Crystal, Space group, System, measured, Theory, Remark, Result
Cr5B3, I4/mcm, +2.25% [001]/[100] shear strain, "unstrained Cr5B3 (I4/mcm): band gap = 0 eV (metallic, no gap)", r2SCAN+rVV10, -, calculated bandgap energy 0.00 eV
Co4VGe, Pmc21, -, -, r²SCAN, "doubtful: the cells may differ in a second way, such as a distortion that only some of them made, so their differences needn't come from the stated change", magnetic moment 0.36 Bohr magnetons per atom